## HfFe2In [P4/mmm]
MACE-MPA-0 (machine-learned potential) results
volume: 16 Å³/atom

## WScMg<sub>2</sub>O<sub>6</sub> [#146], R3 configuration, 75% heteroatomic pairs
PBEsol results
volume: 11 Å³/atom